Co2Pd (I4/mmm) was studied in SCAN, where its electronic density of states near the Fermi level (within about 0.4 eV) equals 0.775 states/eV per atom, its spin polarization ratio near the Fermi energy equals -63.62 % and its largest local spin magnetic moment μ_spin equals 1.953 μ_B.
Within vdW-DF3-opt2, Zn_Si in Y2PtSi3 (P6/mmm, no. 191) (1/12 substitution) is found to have an electronic density of states near the Fermi level (within about 0.4 eV) of 0.385 states/eV per atom.
Si_C (site 6 of 7) in Ta4Nb2VC7 (R3m, no. 160) (14.3% Si-doped) was studied in r2SCAN+SOC, where its electronic density of states near the Fermi level (within about 0.4 eV) equals 0.440 states/eV per atom.
Within PBEsol, Vac_In× (site 2 of 2) in In3AlN2P2 (Pmm2, no. 25) (32 atoms/cell) is found to have an electronic density of states near the Fermi level (within about 0.4 eV) of 0.296 states/eV per atom.
Vac_Rh× in RhAuCuZn (F-43m, no. 216) (32 atoms/cell) was studied in r2SCAN+D3(BJ), where its electronic density of states near the Fermi level (within about 0.4 eV) equals 0.309 states/eV per atom.
Within r2SCAN+rVV10, Ru_Mo in Cr3Si-type Mo3Al (1/24 substitution) is found to have an electronic density of states near the Fermi level (within about 0.4 eV) of 0.461 states/eV per atom.
Within rSCAN, ScIr2As2 (Fmmm, no. 69) is found to have an electronic density of states near the Fermi level (within about 0.4 eV) of 0.557 states/eV per atom.
SnReS4 (Cm, no. 8) was studied in r2SCAN+D3(BJ), where its electronic density of states near the Fermi level (within about 0.4 eV) equals 0.277 states/eV per atom, its modulus of rigidity (Hill average) equals 23.22 GPa, its aggregate Young's modulus Y (VRH) equals 60.17 GPa and its polycrystalline Poisson's ratio ν (Hill average) equals 0.296.
LaY2ScP4 (P2/m) was studied in BLYP, where its electronic density of states near the Fermi level (within about 0.4 eV) equals 0.124 states/eV per atom.
Within r2SCAN+SOC, Vac_Pt× (site 1 of 4) in WPt9Cu2 (P4/mmm, no. 123) (48 atoms/cell) is found to have an electronic density of states near the Fermi level (within about 0.4 eV) of 0.842 states/eV per atom.
Nb2Ti3C5 (R-3m, no. 166) was studied in r2SCAN, where its electronic density of states near the Fermi level (within about 0.4 eV) equals 0.281 states/eV per atom.
Ta2NbW5Ge2Si14 (P4mm, no. 99) (large pair separation) was studied in AM05, where its electronic density of states near the Fermi level (within about 0.4 eV) equals 0.235 states/eV per atom.
ScBiS2 (C2/c, no. 15) was studied in LDA, where its electronic density of states near the Fermi level (within about 0.4 eV) equals 0.151 states/eV per atom.
Co_Ni (12-fold site) in CeNi9Si2 (I4_1/amd, no. 141) (1/18 substitution) was studied in PBEsol, where its electronic density of states near the Fermi level (within about 0.4 eV) equals 1.148 states/eV per atom.
He_i× in Hf4GePN2 (P-6m2, no. 187) (32 atoms/cell) was studied in HSE06, where its electronic density of states near the Fermi level (within about 0.4 eV) equals 0.252 states/eV per atom.
Within AM05, In_La× in La3RhIn3Si2 (P31m, no. 157) (27 atoms/cell) (remark: doubtful: the average over energy may be far from the value at the Fermi level itself, and can even change the other way) is found to have an electronic density of states near the Fermi level (within about 0.4 eV) of 0.466 states/eV per atom.
Within optB88-vdW, Mn_Ni (site 3 of 4) in Ca3Ni8In (R3m, no. 160) (12.5% Mn-doped) is found to have an electronic density of states near the Fermi level (within about 0.4 eV) of 0.742 states/eV per atom, a spin polarization ratio near the Fermi energy of -9.12 %, a total spin magnetic moment of the cell of 3.93 μ_B and a largest local spin magnetic moment μ_spin of 3.129 μ_B.
Within r2SCAN, Cr_V in hexagonal VB2 (1/8 substitution) is found to have an electronic density of states near the Fermi level (within about 0.4 eV) of 0.379 states/eV per atom.
Ni_Si in 1T-SiTe2 (P-3m1, no. 164) (1/9 substitution) was studied in rev-vdW-DF2 (remark: doubtful), where its electronic density of states near the Fermi level (within about 0.4 eV) equals 0.408 states/eV per atom.
Ta_Hf in HfTi3Al2 (P-3m1, no. 164) (1/6 substitution) was studied in HSE06, where its electronic density of states near the Fermi level (within about 0.4 eV) equals 0.689 states/eV per atom.
Within PBEsol, NiV2S4 (P-1, no. 2) is found to have an electronic density of states near the Fermi level (within about 0.4 eV) of 0.683 states/eV per atom.
Vac_Cu× in Y2AuCuSi2 (P-6m2, no. 187) (24 atoms/cell) was studied in r2SCAN, where its electronic density of states near the Fermi level (within about 0.4 eV) equals 0.372 states/eV per atom.
Within HSE03, a neutral Al vacancy in AlSnS2 (R-3m) (28-atom cell) (remark: doubtful: the average over energy may be far from the value at the Fermi level itself, and can even change the other way) is found to have an electronic density of states near the Fermi level (within about 0.4 eV) of 0.062 states/eV per atom.
Zr3MoVRuSi3 (Pm, no. 6) was studied in r2SCAN, where its electronic density of states near the Fermi level (within about 0.4 eV) equals 0.494 states/eV per atom, its spin polarization ratio near the Fermi energy equals -28.63 %, its largest local spin magnetic moment μ_spin equals 1.799 μ_B and its mixing energy relative to Zr3MoRu2Si3 and Zr3MoV2Si3 in the Amm2 structure equals 15.35 meV/atom.